O interstitial near the SiO$_{2}$/4H-SiC(11-20) interface, depth 3.5 Å in amorphous SiO$_{2}$ measured from interface 1, bonds to 1 O and 1 Si in the +1 charge state and to 2 Si in the -2 state by HSE06 hybrid DFT (remark: one site in one model; one charge is only metastable; not converged with the cell's size; this method missed its lab check) -> ε(+1/0) − E$_{VBM}$, 4H-SiC -1.05 eV, E$_{CBM}$ − ε(+1/0) in 4H-SiC 4.19 eV, (+1/0) charge transition level above the a-SiO$_{2}$ VBM 1.28 eV, trap depth below the conduction band of amorphous SiO$_{2}$, +1/0 transition 6.19 eV